DFT results

Q: What does r²SCAN give for Cr1 Ga1 Mn1 Rh1 [F$\bar{4}$3m, no. 216]?
A: The average Bader volume of Cr is 11.8 Å3, the average Bader volume of Mn is 11.5 Å3, the average Bader volume of Rh is 18.5 Å3 and the average Bader volume of Ga is 13.4 Å3.

Q: What does r2SCAN+rVV10 shifted to the HSE06 gap give for RbPuTe2 [P63/mmc]?
A: The theoretical optical absorption onset relative to E$_{g}$ is 0.73 eV, the energy at which direct absorption first reaches 10 per micrometre is 2.33 eV, the α$_{direct}$ at λ = 589 nm is 0.53 per μm and the η$_{max}$ of an ideal 0.5 μm thick solar cell (direct transitions only) is 12.3 %.

Task: estimate the r²SCAN result for C5 Zr8 [R$\bar{3}$m, no. 166].
Answer: Drude plasma energy ħΩ_p 2.07 eV, rms electron group velocity at E$_{F}$ 3.03 ×10⁵ m/s, figure of merit ρ$_{0λ}$ 38.4 ×10⁻¹⁶ Ω m², smallest intraband plasma frequency 2.00 eV, maximum plasma frequency 2.10 eV and figure of merit ρλ along the optimal transport axis 37.5 ×10⁻¹⁶ Ω m²

Q: What does r²SCAN give for In2 Na2 O6 Pd1 [C2/m, no. 12]?
A: The energy offset between the first and second valence bands is 0.00 eV.

Q: What does r²SCAN give for Al2 Sr3 Zn7 [R$\bar{3}$m, no. 166]?
A: The Zn 3d PDOS per atom integrated over occupied states is 10, the occupied Zn 3d band center relative to the Fermi level is -7.37 eV, the Al 3p PDOS per atom integrated over occupied states is 3.1 and the occupied Al 3p band center relative to the Fermi level is -3.09 eV.

Q: What does HSE06 give for Cr1 F1 La1 O4 [C2/m, no. 12]?
A: The theoretical electronic band gap is 3.94 eV.

Q: What does r²SCAN give for RbNa2PO4 [I-42m]?
A: The V/N is 14.5 Å³ per atom.

Q: What does r²SCAN give for Ca1 O8 Pt1 V2 [P$\bar{3}$m1, no. 164]?
A: The elastic stiffness C11 is 157 GPa, the elastic stiffness C12 is 87.3 GPa, the elastic stiffness C13 is 63.8 GPa, the elastic stiffness C33 is 115 GPa, the elastic stiffness C44 is 17.1 GPa and the elastic stiffness C14 is 12.1 GPa.